First-principles data

r2SCAN run on an extra Tl atom in hydrogenated amorphous silicon carbonitride (SiCN:H) with 39% H, mean over cells' lowest sites (remark: not checked against measurements; the glass is a bond-switching model) finished: transition level above valence band (+1/0) = 2.34 eV
ωB97M-V//ωB97X-D3(BJ) run on dissociative ionization of gas-phase CHFBr₂ by electron impact to give CHBr₂⁺ + F + 2e⁻ finished: thermochemical threshold energy at 0 K = 12.68 eV
optB88-vdW//rev-vdW-DF2 run on Ni(dmap) adsorbed on Si-terminated NiSi2(111), dmap: 1-dimethylamino-2-propoxide (remark: the same calculation in rev-vdW-DF2 missed its lab check) finished: formation energy (against Ni(s), CH4(g), H2O(g), NH3(g) and H2(g)) = 2.05 eV
HSE06 (partly with r2SCAN force constants) + T-matrix and Boltzmann transport run on MgO (Fm3̄m, cubic), S replacing O (SO), neutral, defect concentration 1 × 10²⁰ cm⁻³ (remark: the same calculation in r2SCAN missed its lab check) finished: lattice thermal conductivity at 300 K (with only the defect's mass change) = 52.2 W/(m K), lattice thermal conductivity at 300 K (with only the defect's force-constant change) = 43.2 W/(m K)
r2SCAN+rVV10 run on one adsorbed Nb atom on an Co(0001) substrate (remark: this method missed its lab check on barriers) finished: hopping diffusion barrier in the easiest direction = 0.199 eV
PBEsol (partly with r2SCAN force constants) + T-matrix and Boltzmann transport run on wurtzite AlN (P63mc), V on Al's site, charge +2, no free-carrier scattering, 1e20 defects/cm³ (remark: the same calculation in r2SCAN missed its lab check on dopants that give free carriers; the defect's scattering is probably a little low) finished: mean phonon-defect scattering rate (2 THz) = 0.34 ns⁻¹, mean phonon-defect scattering rate (3 THz) = 1.8 ns⁻¹, mean phonon-defect scattering rate (4 THz) = 6.3 ns⁻¹, mean phonon-defect scattering rate (6 THz) = 50 ns⁻¹, mean phonon-defect scattering rate (8 THz) = 69 ns⁻¹, mean phonon-defect scattering rate (12 THz) = 130 ns⁻¹
PBE0-D3(BJ)//ωB97X-D3(BJ) run on gas-phase dissociation InMe2(vinyl) → InMe2 + C2H3 (remark: not checked against measurements) finished: bond dissociation energy at 0 K = 2.94 eV
r2SCAN with HSE06 band edges + a polaron self-interaction correction run on HfO₄Zr (Cmmm, orthorhombic), Er replacing Hf (ErHf) (remark: such peaks were too low in GaN; this method missed its lab check on levels) finished: emission peak if radiative (electron capture at charge 0) = 3.45 eV
HSE06 on r2SCAN geometries run on amorphous InGaZnO4 of low density (5.24 g/cm³), O atom (bonded to 2 In and 1 Ga at 1.89 to 2.10 Å), defect-free, quenched sample 3 (remark: such values missed their lab check; a learned potential made the glass) finished: quadrupole coupling C_Q of ¹⁷O = 5.70 MHz
LAK on r2SCAN geometries run on Mo-doped SnO₂ (P42/mnm, 2.08% of Sn sites substituted, 5.7×10²⁰ cm⁻³), neutral dopants on a regular lattice, r2SCAN cell of the dopant-free crystal, SOC off (remark: not checked against measurements) finished: computed mean energy of the lowest majority-spin Mo d level in the gap (above the valence band edge) = 1.25 eV, computed bottom of the lowest majority-spin Mo d level in the gap (above the valence band edge) = 1.25 eV, computed top of the lowest majority-spin Mo d level in the gap (above the valence band edge) = 1.26 eV, filling of the lowest majority-spin Mo d level in the gap = 100 %, share on Mo of the lowest majority-spin Mo d level in the gap = 76 %
LAK + Boltzmann transport run on P-3m1 Pt2Al3(01-12) with one adsorbed O atom per cell, 151 Å² surface cell (remark: the same calculation in r2SCAN missed its lab check on pure metals) finished: diffuseness 1 - p of electron scattering (share of drift momentum lost, 0 if specular) = 0.615, added resistivity times thickness per surface of a thick film (averaged over current directions) = 17.92 μΩ cm nm, added resistivity times thickness per surface of a thick film (current along [2-1-10]) = 7.51 μΩ cm nm, added resistivity times thickness per surface of a thick film (current along [01-1-1]) = 28.40 μΩ cm nm, diffuse-scattering cross-section per defect = 13.7 Å², rise in resistivity times thickness over the clean surface's, scaled to one defect per nm² = 4.00 μΩ cm nm
optB88-vdW//r2SCAN+rVV10 run on a-HfO₂ with a surface OH coverage of 6.7 per nm², reaction [C4H9S]* + HfCl4 → Cl* + [C4H9S]HfCl3 at a full inhibitor layer of butanethiol (bound by BuSH + OH* → C4H9S* + H2O; 3.3 per nm²), slab cell with a surface area of 1.19 nm² (remark: not checked against measurements; one patch of a glass that a learned potential made) finished: reaction energy (from the separated reactants to the separated products) = 0.47 eV
rev-vdW-DF2 run on SiCl₂/Mo₃Si(110) (Si-terminated) finished: shortest bond from adsorbate Cl to surface Mo = 2.68 Å, shortest bond from adsorbate Si to surface Si = 2.36 Å, shortest bond from adsorbate Si to surface Mo = 2.45 Å, longest Cl-Si bond length within the adsorbate = 2.21 Å
HSE06 run on tetragonal BaO₃Ti (P4mm, tetragonal), Na replacing Ba (NaBa) (remark: the perfect host is probably unstable at 0 K) finished: distance from the Na atom to its nearest neighbour, O (charge +1) = 2.29 Å, displacement of the Na atom from the lattice site (charge +1) = 0.26 Å, distance from the Na atom to its nearest neighbour, O (charge -1) = 2.51 Å, displacement of the Na atom from the lattice site (charge -1) = 0.34 Å
ωB97M-V//ωB97X-D3(BJ) run on gas-phase dissociative ionization e⁻ + SnCl2(OMe2) → SnCl(OMe2) + Cl⁺ + 2 e⁻ (remark: not checked against measurements) finished: thermochemical threshold energy at 0 K = 17.12 eV
PBEsol run on rutile TiO2 with 1 Y for Ti and 1 interstitial H in 8 formula units, lowest arrangement found, stress-free, space group P1, the ideal rutile cell's axes a ≤ b, single domain at 0 K and fixed strain (remark: the same calculation in r2SCAN+rVV10 missed its lab check; the cell is polar, so this may be a frozen ferroelectric's response; undoped rutile TiO2 comes out much too soft) finished: lowest principal static permittivity = 27.9, middle principal static permittivity = 74.1, highest principal static permittivity = 103